Computed values

WC predicts that a neutral Y antisite on the Pt site in YPtAuIn (space group F4̄3m) (cell size N_atoms = 32) has a density of states within about 0.4 eV of the Fermi energy of 0.494 states/eV per atom.